Calculated properties

Formula	System	Functional	Remark	E_TS(covered) − E_TS(clean), both relative to the gas phase [eV]
reaction Ru(cymene)(tmm)* → Ru(cyclo[C(C(CH3)2)CHCHC(CH3)CHCH])(tmm)* + H* on Ru(0001) precovered with 10.1 H per nm²	1.59 nm² cell, cymene: p-cymene, tmm: trimethylenemethane	RPBE//rev-vdW-DF2	the search may have missed a lower arrangement of the layer	0.50
reaction Ir(EtCp)(cod)* → Ir(cyclo[CCH2CH2CHCHCH2CH2CH])(EtCp)* + H* on Ir(211) precovered with 7.7 CO per nm²	1.82 nm² cell, cod: 1,5-cyclooctadiene	r2SCAN+rVV10//rev-vdW-DF2	the same calculation in rev-vdW-DF2 missed its lab check on clean surfaces' barriers; the barrier may be too high, as the path starts above the reactants' lowest state; the clean surface was searched harder than the layer; it binds differently on the clean surface	4.23
the reaction SiH3Cl* → SiH3* + Cl* on Co/Si-terminated CoSi(100) precovered with 3.4 CO per nm²	1.17 nm² cell	RPBE//rev-vdW-DF2	the barrier may be too high, as the path starts above the reactants' lowest state; the clean surface's value is doubtful	0.13
reaction cyclo[CCHCHCHCH]* → cyclo[CCCHCHCH]* + H* on Si-terminated PtSi(011) (axes b < a < c) precovered with 12.7 Pt per nm²	cell cross-section 1.58 nm^2	RPBE//rev-vdW-DF2	the layer has a lower arrangement that the search missed; the surface itself rearranges; counts from the reactant's rearranged layer; the top may be too high, as its layer is in a higher form than the reactant's; the layer is metastable	0.42
the reaction MoF6* → MoF5* + F* on Mo(110) precovered with 10.7 CO per nm²	1.12 nm² cell	optB88-vdW//rev-vdW-DF2	the same calculation in rev-vdW-DF2 missed its lab check on clean surfaces' barriers; it binds differently on the clean surface; the clean surface's value is doubtful	2.12
reaction Ni(CH2CHCH2)(Cp)* → Ni(cyclo[CCHCHCHCH])(CH2CHCH2)* + H* on Si-terminated NiSi2(111) precovered with 15.6 Ni per nm²	cell cross-section 1.15 nm^2	rev-vdW-DF2	this method missed its lab check on clean surfaces' barriers; it binds differently on the clean surface	-0.71
the reaction SiHCl3* → SiHCl2* + Cl* on Si-terminated Mo3Si(110) precovered with 3.7 PF3 per nm²	1.35 nm² cell	RPBE//rev-vdW-DF2	a lower path, on which other bonds change too, may exist; it binds differently on the clean surface; the clean surface's value is doubtful	1.24
reaction H2O* + O* → 2 OH* on Al/Rh-terminated RhAl(110) precovered with 6.9 Al(CH3) per nm²	cell cross-section 1.01 nm^2	RPBE//rev-vdW-DF2	the surface itself rearranges; the layer rearranges into a higher form than its reference, and a lower one may exist; it binds differently on the clean surface	2.19
reaction Cu(hfac)(cod)* → Cu(CF3C(O)CC(CF3)O)(cod)* + H* on Al-terminated θ-CuAl2(001) precovered with 3.8 C2H5 per nm²	1.83 nm² cell, cod: 1,5-cyclooctadiene, hfac: hexafluoroacetylacetonate	optB88-vdW//rev-vdW-DF2	the same calculation in rev-vdW-DF2 missed its lab check on clean surfaces' barriers; the surface itself rearranges; the layer rearranges into a higher form than its reference, and a lower one may exist; it binds differently on the clean surface	1.14
reaction CH3* → CH2* + H* on Si-terminated MnP-type RhSi(011) (axes b < a < c) precovered with 8.8 CH3 per nm²	cell cross-section 1.58 nm^2	rev-vdW-DF2	this method missed its lab check on clean surfaces' barriers; the layer has a lower arrangement that the search missed; counts from the reactant's rearranged layer; the search may have missed a lower arrangement of the layer	0.72
reaction Ni(CH2CHCH2)(Cp)* → Ni(cyclo[CCHCHCHCH])(CH2CHCH2)* + H* on Ni-terminated δ-Ni2Si(100) (axes b < a < c) precovered with 5.7 CH3 per nm²	cell cross-section 1.05 nm^2	r2SCAN+rVV10//rev-vdW-DF2	the same calculation in rev-vdW-DF2 missed its lab check on clean surfaces' barriers; the layer rearranges into a higher form than its reference, and a lower one may exist; the barrier may be too low, as DFT didn't follow the whole path; it binds differently on the clean surface	1.96
the reaction CH3OH* → CH3O* + H* on Rh(211) precovered with 1.7 acac per nm²	1.78 nm² cell, acac: acetylacetonate	rev-vdW-DF2	this method missed its lab check on clean surfaces' barriers; the barrier may be too high, as the path starts above the reactants' lowest state; the clean surface's cell may differ in width	0.08
the reaction Ru(CO)4* → Ru(CO)3* + CO* on Ru/Si-terminated CsCl-type RuSi(110) precovered with 4.1 CO per nm²	0.97 nm² cell	optB88-vdW//rev-vdW-DF2	the same calculation in rev-vdW-DF2 missed its lab check on clean surfaces' barriers; the barrier may be too high, as the path starts above the reactants' lowest state; the saddle has no imaginary mode on a rigid slab; the clean surface's value is doubtful	0.21
reaction Ni(Me-amd)2* → Ni(CH3NC(CH3)NCH2)(Me-amd)* + H* on Al/Ni-terminated NiAl(110) precovered with 7.3 CH3 per nm²	1.64 nm² cell, Me-amd: N,N'-dimethylacetamidinate	optB88-vdW//rev-vdW-DF2	the same calculation in rev-vdW-DF2 missed its lab check on clean surfaces' barriers; the barrier may be far too high, as the path may not begin at the reactant's lowest pose; the surface itself rearranges; the layer rearranges into a higher form than its reference, and a lower one may exist; the clean surface was searched harder than the layer; it binds differently on the clean surface	2.59
AlH(CH3)2(ads) → Al(CH3)2(ads) + H(ads) on Al-terminated RuAl(100) at an EtCp precoverage of 2.5 nm⁻²	cell cross-section 1.61 nm^2	RPBE//rev-vdW-DF2	the layer rearranges into a higher form than its reference, and a lower one may exist; the search may have missed a lower arrangement of the layer; the clean surface's cell may differ in width	2.07
reaction Ni(dmap)2* → Ni(CH3N(CH3)CHCH(CH3)O)(dmap)* + H* on Ni/Si-terminated NiSi(111) precovered with 2.6 N(CH3)2 per nm²	1.54 nm² cell, dmap: 1-dimethylamino-2-propoxide	optB88-vdW//rev-vdW-DF2	the same calculation in rev-vdW-DF2 missed its lab check on clean surfaces' barriers; the layer rearranges into a higher form than its reference, and a lower one may exist; the clean surface was searched harder than the layer	1.83
SiH3Cl* → SiH3* + Cl* on Si-terminated C54-TiSi2(111) with 15.4 F/nm² preadsorbed	cell cross-section 1.36 nm^2	r2SCAN+rVV10//rev-vdW-DF2	the same calculation in rev-vdW-DF2 missed its lab check on clean surfaces' barriers; the layer has a lower arrangement that the search missed; the barrier may be too high, as the path starts above the reactants' lowest state; the surface itself rearranges; counts from the reactant's rearranged layer; the top may be too high, as its layer is in a higher form than the reactant's; may include a further rebuilding of the surface; it binds differently on the clean surface	1.86